compound & symmetry & case & method & remark & result \\
\hline
Pb2Sn2S3Te(1 0 0) & P-1, #2 & thickness t = 20.7 Å & DFT (r2SCAN) & doubtful: the cells may differ in a second way, such as a distortion that only some of them made, so their differences needn't come from the stated change & ionization potential (IP) 4.5 eV \\
InGa4Sb5 & I-4 & (100) surface, 19.6 Å film & HISS+SOC & - & computed E_gap 1.1 eV \\
MnIn2HfO6 & R3 & - & PBEsol+DMFT & - & long-time d-shell moment in the paramagnet (maximum over sites) 4.853 μB; instantaneous d-shell moment (maximum over sites) 4.868 μB \\
Eu-Ga compound EuGa4 & I4/mmm, #139 & (1 0 0) face, thickness t = 6.5 Å & hybrid DFT (HSE06) & - & magnetic moment 1.5 μB per atom \\